DFT results

crystal & symmetry & system & method & remark & result \\
\hline
Ni2AlP & P21/c, monoclinic & - & DFT-r2SCAN & - & lattice constant a 6.935 Å; lattice constant b 5.432 Å; lattice constant c 5.181 Å; density 5.968 g/cm³; mean distance to the nearest neighbour 2.259 Å; β of the conventional cell 90.89 ° \\
MgCdZn4S6 & R3m & - & EV93 & - & calculated widest gap near the Fermi level 2.395 eV; calculated gap between filled and empty levels 2.395 eV \\
MoFe2Al & Fm-3m, cubic & - & DFT-PBEsol & not the ground state & density of states within about 0.4 eV of the Fermi level 0.900 states/eV per atom; spin polarisation near the Fermi level 49.73 %; largest spin moment on one atom 0.445 μB \\
Ruddlesden-Popper strontium orthotitanate & - & Gd_Ti, substitution level 1/5 & DFT-PBEsol & - & net spin moment of the cell 6 μB; largest spin moment on one atom 6.395 μB \\
Pd4Ag5 & I4/mmm & (001) surface, 4.0 Å film & DFT-PBEsol & - & surface energy 1.49 J/m² \\
Mo2CSi & P-6m2, hexagonal & vanadium replacing molybdenum, substitution level 1/18 & DFT-r2SCAN & - & substitution energy -0.25 eV \\
Sr3Pd4Sb4 & Pmmm, orthorhombic & neutral V_Sr (12-fold site), 33 atoms/cell & DFT-HSE06 & - & density of states within about 0.4 eV of the Fermi level 0.273 states/eV per atom \\
TiMoAl2 & Imm2 & (010) surface, 12.6 Å film & WC & - & density of states within about 0.2 eV of the Fermi level 0.710 states/eV per atom \\
Rh2NiAl3 & P4/mmm & (110) surface, 8.4 Å film & r2SCAN+SOC & - & work function 4.85 eV \\
YHOS & P21/m, monoclinic & (010) face, 3.9 Å thick layer & DFT-r2SCAN & - & ionization potential 5.30 eV \\
CuClI & P-1, triclinic & (010) face, 11.7 Å thick layer & HSEsol & doubtful: it includes the strain energy of another functional's geometry & surface energy 0.44 J/m² \\
Sc2MnGe2 & P4/mbm, tetragonal & - & DFT-HSE06 & not the ground state & density of states within about 0.2 eV of the Fermi level 0.401 states/eV per atom; spin polarisation near the Fermi level -12.65 %; largest spin moment on one atom 4.259 μB \\
ScHf2N3 & P-3m1 & (10-10) surface, 8.2 Å film & DFT-HSE06 & - & work function 4.13 eV \\
Ti3B2 & P4/mbm & neutral Ti vacancy (12-fold site), 30-atom cell & AM05 & - & density of states within about 0.4 eV of the Fermi level 0.874 states/eV per atom \\
Na2SrO2 & P-3m1, trigonal & (11-20) face, 5.6 Å thick layer & HISS+SOC & - & calculated band gap 3.20 eV \\
LaAg2Sn & P63/mmc & (11-20) surface, 11.9 Å film & r2SCAN+SOC & - & work function 3.72 eV \\